Simulation summary

Crystal, Space group, System, Method, Remark, Result
gaseous As(O)H, -, name: hydridooxoarsenic, B2GP-PLYP-D3(BJ)//ωB97X-D3(BJ), not checked against measurements, vertical ionization energy 10.29 eV; adiabatic ionization energy (the cation is rearranged) 8.19 eV; vertical electron affinity 1.09 eV; adiabatic electron affinity 1.26 eV; anion vertical detachment energy 1.28 eV
m-HfO2, -, "chromium-for-hafnium substitution (CrHf), charge -2, spin 2, about C1 symmetry, nucleus: O with 3 Hf at 2.05 to 2.17 Å, 2.76 Å from the atom with the most spin", r2SCAN on HSE06 geometries, in a test radical the isotropic part was over 25% off the all-electron value, isotropic ¹⁷O hyperfine coupling a -4.85 MHz; axial ¹⁷O hyperfine coupling b (A∥ = a + 2b) -0.99 MHz
zinc-blende AlP, F-43m, Na on Al's site, DFT-HSE06, -, "distance from the Na atom to its nearest neighbour, P (charge +1) 2.70 Å; displacement of the Na atom from the lattice site (charge +1) 0.75 Å; distance from the Na atom to its nearest neighbour, P (charge 0) 2.63 Å; displacement of the Na atom from the lattice site (charge 0) 0.29 Å; distance from the Na atom to its nearest neighbour, P (charge -1) 2.57 Å; displacement of the Na atom from the lattice site (charge -1) 0.24 Å"
baddeleyite (O2Zr), -, "complex formed by a hydrogen interstitial and a nitrogen-for-oxygen substitution (H_i–N_O), charge +1, spin 1/2, on the O site with 3 Zr at a mean 2.09 Å, about C1 symmetry, nucleus: Zr with 6 O at 2.05 to 2.23 Å and 1 N at 2.37 Å, 2.37 Å from the atom with the most spin", DD-PBE0 on HSE06 geometries, this charge is never the stable one, quadrupole coupling eQVzz/h of ⁹¹Zr -37.6 MHz; net spin on the atom (in its Voronoi cell) 0.008 electrons
α-quartz O2Si, "P3221, no. 154", "complex formed by a sulfur-for-oxygen substitution and a carbon-for-silicon substitution (SO–CSi), charge 0, C1 symmetry, local vibrational mode: the highest of 3, in a phonon gap", DFT-r2SCAN, "its lab check passed, but had no case like this", isotope shift of the harmonic wavenumber (¹³C in place of ¹²C at the defect's C) -14.6 cm-1
HfZrO4, Pc, "Fe on Hf's site, polar orthorhombic phase, Hf and Zr in alternate (001) planes, charge 0, spin 3, about C1 symmetry, nucleus: O with 1 Fe at 2.07 Å, 1 Hf at 2.11 Å and 2 Zr at 2.13 to 2.25 Å, 2.07 Å from the atom with the most spin", r2SCAN on HSE06 geometries, "a lower, rearranged state exists", quadrupole coupling eQVzz/h of ¹⁷O -0.94 MHz; net spin on the atom (in its Voronoi cell) 0.111 electrons
pyridine adsorbed on bare α-Al2O3(0001), -, "coverage 0.73 per nm², intact", r2SCAN+rVV10, -, deformation energy of the surface 0.33 eV; deformation energy of the adsorbate 0.04 eV; interaction energy of the deformed adsorbate and surface -2.40 eV; nonlocal dispersion term of the adsorption energy -0.25 eV
gas-phase reaction Ge(OtBu)2 → Ge(OH)(OtBu) + Me2C=CH2, -, -, transition-state theory on ωB97M(2)//PBE0-D3(BJ), not checked against measurements, log10 of the high-pressure rate constant in s⁻¹ (200 °C) -12.3; log10 of the high-pressure rate constant in s⁻¹ (300 °C) -7.7; log10 of the high-pressure rate constant in s⁻¹ (400 °C) -4.5
SiH4* → SiH3* + H* on Mo(110) precovered with 4.5 N(CH3)2/nm², -, 1.12 nm² cell, rev-vdW-DF2, "this method missed its lab check on clean surfaces' barriers; the layer rearranges into a higher form than its reference, and a lower one may exist; an adsorbed state may be short-lived; it may split as it lands", activation barrier from the adsorbed reactant 0.13 eV
reaction H2* + I* → HI* + H* on Al-terminated θ-CuAl2(001), -, -, optB88-vdW//rev-vdW-DF2, "the same calculation in rev-vdW-DF2 missed its lab check; only an estimate, as no saddle converged", activation barrier from the separately adsorbed reactants 1.32 eV
AuLa2OP2, "C2/m, no. 12", "r2SCAN structure, axes b < c < a", r2SCAN + Boltzmann transport with a constant mean free path, "not checked against measurements; its Fermi surface is small, so slight doping could change this greatly; it has a gap, or nearly one, in some functional, so may be no metal", "transverse orbital magnetoresistance Δρ/ρ (averaged over three axes, with field times mean free path at 100 T nm) 5.0 %; transverse orbital magnetoresistance Δρ/ρ (averaged over three axes, with field times mean free path at 1000 T nm) 250 %; longitudinal orbital magnetoresistance Δρ/ρ (averaged over three axes, with field times mean free path at 100 T nm) 0.51 %; longitudinal orbital magnetoresistance Δρ/ρ (averaged over three axes, with field times mean free path at 1000 T nm) 3.4 %"
amorphous In-Zn mixed oxide with a molar In-to-Zn ratio of 1:3, -, "Zn atom (neighbours O at 1.95, 2.00 and 2.05 Å; H at 1.69 Å; nearest metal Zn at 2.93 Å; 1.69 Å from the defect) at interstitial H (charge -1; as H on metal; nearest metals Zn at 1.7 Å, In at 1.9 Å, Zn at 2.6 Å, Zn at 2.8 Å and Zn at 3.2 Å)", LAK ΔSCF on r2SCAN geometries, "not checked against measurements; a learned potential made the glass; usually not the lowest form at this charge; without the cell's charged background, about 0.2 eV higher per unit of positive charge", core-level Zn 2p binding-energy shift (relative to its element's mean in the defect-free film) -0.09 eV